Simulation summary

formula  system  theory  remark  result
the reaction CoCp(CO)* → Co(Cp)* + CO* on Si-terminated CoSi2(111)  -  harmonic transition-state theory on r2SCAN+rVV10//rev-vdW-DF2  the same calculation in rev-vdW-DF2 missed its lab check on barriers  log10 of the forward rate coefficient in s⁻¹ at 200 °C 8.3; log10 of the forward rate coefficient in s⁻¹ at 300 °C 9.2; log10 of the forward rate coefficient in s⁻¹ at 400 °C 9.9; log10 of the site-normalized backward rate constant in s⁻¹ at unit coverages, 300 °C -1.4
Hf0.5Zr0.5O2/SiO2 on Si(001)  Si atom (bonded to 4 O at 1.60 to 1.68 Å; 2.6 Å into the amorphous SiO2 from the SiO2/Hf0.5Zr0.5O2 interface nearest the channel's lower face) in a stack  HSE06  one small model of the interface  ground-state Si partial charge from intrinsic atomic orbitals 1.83 e
P42/nmc-phase HfO2 whose cation sites are 12.5% Y and whose O sites are 3.12% vacant, the vacancies compensating the dopant  clamped to the polar phase's (001) plane at 0% biaxial strain, in its own lowest orientation, one quasi-random Hf28Y4O62 cell  LDA  not checked against measurements; the tetragonal cell is distorted, and is tetragonal only on average  minimum pseudocubic lattice parameter 5.016 Å; pseudocubic lattice parameter bpc, with apc ≤ bpc ≤ cpc 5.042 Å; pseudocubic long-axis length 5.188 Å
clean m-HfO2(-111)  one impact of a neutral 25 eV Ar atom, incident along the normal, aimed at a point 0.1 Å from the middle of the widest gap between the top atoms, on a line that passes 0.30 Å from O 2.0 Å below the top and 1.78 Å from Hf 1.5 Å below the top, slab at 0 K, depths below the host's highest atom, negative above it  r2SCAN molecular dynamics  one trajectory, not a mean  change in potential energy ΔU at t = 154.3 fs 10.44 eV